DFT results

compound	space group	system	method	result
Fe<sub>7</sub>Co	No. 229	platinum atom occupying a cobalt lattice site (PtCo), 1 out of 4	LDA	unit cell dimension a 5.547 Å; mean distance between the dopant and its 8 nearest neighbours 2.480 Å; relative change in volume per atom 1.873 %
cubic KTaO<sub>3</sub>	-	nitrogen atom occupying an oxygen lattice site (NO), 4.17% N doping	r2SCAN	unit cell dimension a 3.998 Å; mean distance between the dopant and its 2 nearest neighbours 2.024 Å; relative change in volume per atom 0.605 %